KTlAl2Se4 in I422; r2SCAN+rVV10; heat of formation: -1.10 eV atom⁻¹
V6RuSi in Pm-3; DFT-r2SCAN; bulk modulus B: 222 GPa
Cs2Cu2HfSe4 in P42/mcm; DFT-PBE; net spin moment: 0.00 μB/atom
MgInBr3 in Pm-3m, No. 221; DFT-HSE06; calculated direct band gap: 4.07 eV